- Cd(VO)₂(PO₄)₂ (P2₁/c): r2SCAN+U shifted to the HSE06 gap refractive index at long wavelengths 1.85, electronic permittivity 3.42, refractive index at 589 nm 1.88, birefringence at long wavelengths 0.119, birefringence at 589 nm 0.129, Abbe number 36
- La₂Cu₃AgSn₄ (P4̄m2): r2SCAN electrons per atom (filled shells, Ag 4d) 9.7, band centre from the Fermi level (filled shells, Ag 4d) -5.35 eV, electrons per atom (filled shells, Sn 5s) 1.4, band centre from the Fermi level (filled shells, Sn 5s) -7.56 eV, electrons per atom (filled shells, Sn 5p) 3.0, band centre from the Fermi level (filled shells, Sn 5p) -2.79 eV
- NaPu₂F₆ (I4/mmm): r2SCAN net moment 0.0 μB/atom
- ZnVO₃ (Pnma): r2SCAN+U electron mass (along a) 0.55 m_e, electron mass (along c) 1.1 m_e